Simulation summary

Task: estimate the GGA-PBEsol result for the (10-10) β-copper(I) chloride surface (13.2 Å slab) (remark: doubtful: the cells may differ in a second way, such as a distortion that only some of them made, so their differences needn't come from the stated change).
Answer: IP 5.38 eV

Measurements on SiO2 (amorphous) find an ionisation energy of 9.4 eV.
Task: estimate the GGA-PBEsol result for the (110) β-cristobalite silica surface [I-42d, no. 122] (5.3 Å slab).
Answer: IP 7.46 eV

Q: What does r²SCAN give for the (110) surface of vacancy-ordered double perovskite Cs2WCl6 [Fm-3m] (10.7 Å film)?
A: The surface formation energy is 0.13 J/m2.

Q: What does GGA-PBEsol give for a neutral Te-site vacancy (V_{Te}) (next to 3 Ge) in a sheet of GeBiSbTe₄ (28 atoms/cell)?
A: The thickness between the outermost atoms is 11.07 Å, the average nearest-neighbor outward relaxation at the defect site is 0.164 Å and the maximum host-atom displacement is 0.197 Å.

Task: estimate the revTPSS result for ordered AlW<sub>0.5</sub>Mo<sub>1.5</sub> [P2/m, no. 10] (remark: doubtful: it includes the strain energy of another functional's geometry).
Answer: formation energy referenced to the P2/m phases of WMo and AlMo 19.92 meV atom⁻¹

Q: What does HSE give for SrPbNiWO<sub>6</sub> [F-43m, no. 216]?
A: The largest local spin magnetic moment μ<sub>spin</sub> is 1.739 μB.

Task: estimate the GGA-PBE result for AlIn<sub>3</sub>BP<sub>5</sub> [Cm, no. 8] (remark: doubtful: the cell and its end members may not have kept one structure).
Answer: formation energy referenced to the Cm phases of In<sub>4</sub>BP<sub>5</sub> and Al<sub>4</sub>BP<sub>5</sub> 6.218 meV atom⁻¹

Q: What does LAK give for a 2D form of orthorhombic silicon phosphide [Cmc2<sub>1</sub>, no. 36] (1 ML)?
A: The electron affinity (EA) is 3.73 eV.

Task: estimate the GGA-PBEsol result for the (110) FeCoB surface [Fmmm, no. 69] (7.1 Å slab).
Answer: magnetic moment per atom 1.01 Bohr magnetons per atom

Task: estimate the SevenNet-0 (machine-learned potential) result for Ca8BiSb3O2 [Amm2].
Answer: ΔE<sub>f</sub> -1.62 eV atom⁻¹

Q: What does GGA-PBEsol give for CSi2N4 [P21/m]?
A: The cell volume per atom is 9.0 Å³ per atom.

Q: What does r²SCAN give for the (100) TiNiGe<sub>2</sub> surface [Pmn2<sub>1</sub>, no. 31] (7.7 Å slab)?
A: The surface formation energy is 1.21 J/m2.